Computed values

HSE06 + Boltzmann transport with a constant relaxation time run on NiP (Pbca), structure optimized with r2SCAN, axes chosen so that b > c > a (remark: the same calculation in r2SCAN missed its lab check on Hall coefficients for a constant mean free path; the mean Hall coefficient's sign depends on the scattering that is assumed) finished: ordinary low-field Hall coefficient RH for B ∥ a at 295 K (negative for electrons) = 6.79 ×10⁻¹⁰ m³/C, ordinary RH (B ∥ b, B → 0, 295 K) = -1.79 ×10⁻¹⁰ m³/C, ordinary weak-field Hall coefficient at 295 K with the field along the c axis (negative for electron-like carriers) = -12.0 ×10⁻¹⁰ m³/C, ordinary Hall effect (OHE) coefficient averaged over orientations at 295 K (weak field, negative for electrons) = -2.35 ×10⁻¹⁰ m³/C
r2SCAN+rVV10//rev-vdW-DF2 run on *CHICO → *CICO + *H over Ru(0001) (remark: not checked against measurements) finished: ΔE_rxn (species adsorbed separately) = 3.65 eV
r2SCAN+SOC + Boltzmann transport with a constant mean free path run on LaAuSb (P63/mmc), r²SCAN geometry (remark: the same calculation in r2SCAN missed its lab check; without dispersion, so weakly bound layers or chains may lie too far apart; its Fermi surface is small, so slight doping could change this greatly) finished: ordinary low-field Hall coefficient RH for B ∥ a at 295 K (negative for electrons) = 266 ×10⁻¹⁰ m³/C, ordinary weak-field Hall coefficient at 295 K with the field along the c axis (negative for electron-like carriers) = 382 ×10⁻¹⁰ m³/C, ordinary Hall effect (OHE) coefficient averaged over orientations at 295 K (weak field, negative for electrons) = 305 ×10⁻¹⁰ m³/C
r2SCAN on HSE06 geometries run on sinoite (Si2N2O), B_{Si}–V_{N}, charge -1, spin 1/2, about C1 symmetry, nucleus: O with 1 B at 1.42 Å and 1 Si at 1.62 Å, 1.42 Å from the atom with the most spin (remark: this charge is never the stable one) finished: oxygen-17 quadrupole coupling constant (QCC) = -6.26 MHz, site spin magnetisation (Voronoi-cell integration) = 0.035 electrons
a collision-limit estimate on ωB97M-V//PBE0-D3(BJ) with Lindemann falloff run on gas-phase reaction CH3F → CH2F + H (remark: not checked against measurements) finished: common logarithm of an upper bound to k in s⁻¹ at 300 °C, N2 bath gas at 100 Pa = -24.9
B2GP-PLYP-D3(BJ)//ωB97X-D3(BJ) run on H⁻ + SiFI⁺ ion-pair channel of gas-phase SiHFI under electron impact (remark: not checked against measurements) finished: thermodynamic threshold (T = 0 K) = 10.76 eV
r2SCAN on r2SCAN+rVV10 geometries run on hydroxyl-covered (0001) face of alpha-Al2O3 bearing 15.3 bridged OH groups per square nanometre, surface O atom (bonded to H and 2 Al, and to Al of the adsorbate; donating 2 H bonds to O; 0.2 Å above the adsorbate-free surface's top heavy atom) beside reacted AlMe (turned into CH4Al (with H from the slab, on O)), surface concentration Γ = 0.73 nm⁻² (remark: other products may be lower) finished: O Bader charge (ground state) = -1.56 e, Bader charge on O in the core-hole state, including the charge of the hole = -0.96 e
r2SCAN+rVV10 run on bare Cu(111) surface, MoCl5 adsorbed on a full inhibitor layer of 3-hexyne (bound by hexyne → C6H9* + ½ H2; 2.7 per nm²), less one molecule per cell,, 1.48 nm² supercell (remark: not checked against measurements; the inhibitors move aside, over an unknown barrier) finished: adsorption energy of the intact molecule, negative when bound = -3.73 eV